Simulation summary

| Compound | Symmetry | System | Method | Remark | ¹⁷O hyperfine coupling (A_xx + A_yy + A_zz)/3 [MHz] | ¹⁷O anisotropic hfi parameter (A∥ − a)/2 [MHz] | Nuclear quadrupole coupling constant of ¹⁷O [MHz] | Quadrupole asymmetry parameter | Spin density integrated over the atom's Voronoi cell [electrons] | Spin-up minus spin-down s occupation in the atom's PAW sphere [electrons] |
|---|---|---|---|---|---|---|---|---|---|---|
| cubic yttrium oxide | Ia-3 | bismuth replacing yttrium (BiY), charge -3, spin 1/2, on the Y site with 6 O at a mean 2.28 Å, about C1 symmetry, nucleus: O with 3 Y at 2.13 to 2.25 Å, 2.85 Å from the atom with the most spin | HSE | this charge is never the stable one | -48.5 | -10.2 | -1.28 | 0.63 | 0.083 | 0.006 |